Simulation summary

Q: What does r²SCAN+U give for SrNiF6 (R-3) (temperature: 300)?
A: The lattice thermal conductivity in its best direction at 300 K by the Boltzmann equation in r2SCAN is 3.72 W/(m K), the lattice thermal conductivity in r2SCAN at 300 K in the worst direction is 2.13 W/(m K), the ratio of the lattice thermal conductivity in r2SCAN at 300 K in the best direction to that in the worst is 1.7, the mean lattice thermal conductivity with one isotope of each element at 300 K by the Boltzmann equation in r2SCAN is 2.67 W/(m K), the mean width of the phonons, as a share of their frequency, at 300 K by the Boltzmann equation in r2SCAN is 2.6 % and the share of the lattice thermal conductivity that is tunnelling between modes at 300 K by the Boltzmann equation in r2SCAN is 8 %.

Q: What does r2SCAN meta-GGA give for La4Pt2Au (C2/c)?
A: The density is 9.46 g/cm³, the energy above competing phases is 40 meV/atom, the cohesive energy is 5.33 eV/atom and the states at Fermi level is 0.94 per eV per atom.